Calculated properties

formula	symmetry	method	result
Cs3LiPu2Cl9	P-3m1	HSE06	calculated band gap Eg 0.00 eV
monoclinic SrIn2PaI8	P2/m	r2SCAN+rVV10	shortest Pa–I distance 2.98 Å; shortest In–I distance 3.24 Å; shortest Sr–I distance 3.24 Å
B33 ZrPt	-	r²SCAN	bare plasma frequency ωpl 3.90 eV; Fermi-surface rms average of vF 5.39 ×10⁵ m/s; ρ0λ product 18.2 ×10⁻¹⁶ Ω m²; ħω_p,min 3.35 eV; highest plasma frequency ωp in any direction 4.66 eV; best-axis ρλ 12.9 ×10⁻¹⁶ Ω m²
tetragonal K2CuAuI6	I4/mmm	r2SCAN+rVV10	volume per atom 37.5 Å³/atom
rhombohedral TlBiPo2	R-3m	r2SCAN+rVV10	main component Vzz of the EFG tensor at Po -1.46 ×10²¹ V/m²; Po quadrupolar asymmetry parameter ηQ 0.00
hexagonal YV6Sn6	P6/mmm	r²SCAN	4d-projected electron count per Y site in the occupied bands 2.4; band center ε_4d − EF of occupied Y states -2.25 eV; 3d-projected electron count per V site in the occupied bands 4.0; band center ε_3d − EF of occupied V states -1.40 eV; 5s-projected electron count per Sn site in the occupied bands 1.4; band center ε_5s − EF of occupied Sn states -7.66 eV
rhombohedral Ca2Au17	R-3m	r²SCAN	worst-axis resistivity scaling figure of merit ρ0 × λ 27.1 ×10⁻¹⁶ Ω m²
monoclinic Cs4AgAuAs2	C2/m	r2SCAN+rVV10	mean Bader basin volume V_Bader of Cs 37.1 Å³; mean Bader basin volume V_Bader of Ag 28.7 Å³; mean Bader basin volume V_Bader of Au 32.6 Å³; mean Bader basin volume V_Bader of As 36.3 Å³